- baddeleyite (O2Zr), defect pair of titanium replacing zirconium and magnesium replacing zirconium, charge 0, atom: Ti with 7 O at 1.81 to 2.47 Å, part of the defect: r2SCAN ground-state Bader charge of Ti 2.30 e
- alpha-Al2O3, defect pair of nitrogen replacing oxygen and germanium replacing aluminum, charge +1, spin 1/2, about C1 symmetry, nucleus: Ge with 1 N at 1.85 Å and 5 O at 1.85 to 1.99 Å, part of the defect, 1.85 Å from the atom with the most spin: DD-PBE0 on HSE06 geometries (remark: the isotropic part lacks core polarization) isotropic ⁷³Ge hyperfine constant 20.2 MHz, ⁷³Ge axial hyperfine parameter b (defined by A∥ = a + 2b) 0.39 MHz
- amorphous Ga2O3 (a-Ga2O3), nearest metal to an H on metal at interstitial H (charge -1): r2SCAN ΔSCF (remark: not checked against measurements; a learned potential made the glass; without the cell's charged background, about 0.2 eV higher per unit of positive charge; some sites aren't minima in HSE06; some sites include a lasting rearrangement of the glass; most sites probably have a lower form) Ga 2p ⟨ΔEb⟩ over 33 Ga sites (zero at the mean Ga binding energy of the film without defects) -0.39 eV, lower end of the range of Ga 2p binding-energy shifts ΔEb at 33 Ga sites (zero at the Ga mean of the film without defects) -0.88 eV, XPS binding-energy shift of Ga 2p from the gallium average in the defect-free film (highest value among 33 sites where the probed atom is Ga) 0.12 eV, mean Ga 2p binding-energy shift of the 18 sites coordinated by 3 O and 1 H, referenced to the mean for Ga in the defect-free film -0.30 eV, mean Ga 2p binding-energy shift of the 12 sites coordinated by 4 O and 1 H, referenced to the mean for Ga in the defect-free film -0.47 eV, mean Ga 2p binding-energy shift of the 3 sites coordinated by 5 O and 1 H, referenced to the mean for Ga in the defect-free film -0.53 eV
- 4H-CSi, aluminum replacing carbon, quasi-cubic C site, spin moment 2 μB in charge state +3 and 1 μB in charge state +2: r2SCAN + one-dimensional multiphonon theory with HSE06 coupling (remark: the spin is unsure; the same atoms are lower as another defect; the repulsion is overstated; such values missed their lab check badly, and real capture can be far faster) direct MPE hole capture cross section at room temperature (initial charge +2) 1.9e-19 cm²